First-principles data

rhombohedral HfTiCN in R3m
functional: SCAN
DOS near EF (about ±0.2 eV): 0.291 states/eV per atom
average electron speed at the Fermi level: 6.758 10⁵ m/s

tetragonal Fe5Cu3 in I4/mmm
functional: DFT-LDA
DOS near EF (about ±0.2 eV): 0.826 states/eV per atom
spin polarisation of the electronic states near the Fermi level: -57.75 %
highest spin magnetic moment among all atomic sites: 2.679 μ_B